AlH(CH$_3$)$_2$* on Al-terminated NiAl(100) | RPBE//rev-vdW-DF2 (remark: the same calculation in rev-vdW-DF2 missed its lab check on binding energies; some starts fell apart, so it may be short-lived) | adsorption Gibbs free energy ΔG$_{ads}$(T, p) at T = 200 °C and p = 10 Pa, harmonic approximation: -0.12 eV | adsorption Gibbs free energy ΔG$_{ads}$(T, p) at T = 300 °C and p = 10 Pa, harmonic approximation: 0.15 eV | adsorption Gibbs free energy ΔG$_{ads}$(T, p) at T = 400 °C and p = 10 Pa, harmonic approximation: 0.42 eV
CO adsorbed on Rh(100) | r²SCAN+rVV10//rev-vdW-DF2 (remark: the same calculation in rev-vdW-DF2 missed its lab check on binding energies) | adsorption Gibbs free energy ΔG$_{ads}$(T, p) at T = 200 °C and p = 10 Pa, harmonic approximation: -1.18 eV | adsorption Gibbs free energy ΔG$_{ads}$(T, p) at T = 300 °C and p = 10 Pa, harmonic approximation: -0.95 eV | adsorption Gibbs free energy ΔG$_{ads}$(T, p) at T = 400 °C and p = 10 Pa, harmonic approximation: -0.72 eV
Ru(C6H6)(chd) adsorbed on Al/Ru-terminated RuAl(110), chd: 1,3-cyclohexadiene | rev-vdW-DF2 (remark: this method missed its lab check on binding energies) | adsorption Gibbs free energy ΔG$_{ads}$(T, p) at T = 200 °C and p = 10 Pa, harmonic approximation: 0.21 eV | adsorption Gibbs free energy ΔG$_{ads}$(T, p) at T = 300 °C and p = 10 Pa, harmonic approximation: 0.48 eV | adsorption Gibbs free energy ΔG$_{ads}$(T, p) at T = 400 °C and p = 10 Pa, harmonic approximation: 0.75 eV
CH$_3$NHCCH adsorbed on the Al/Cu-terminated (101) surface of θ-CuAl$_2$ | r²SCAN+rVV10//rev-vdW-DF2 (remark: the same calculation in rev-vdW-DF2 missed its lab check on binding energies) | adsorption Gibbs free energy ΔG$_{ads}$(T, p) at T = 200 °C and p = 10 Pa, harmonic approximation: -1.44 eV | adsorption Gibbs free energy ΔG$_{ads}$(T, p) at T = 300 °C and p = 10 Pa, harmonic approximation: -1.15 eV | adsorption Gibbs free energy ΔG$_{ads}$(T, p) at T = 400 °C and p = 10 Pa, harmonic approximation: -0.86 eV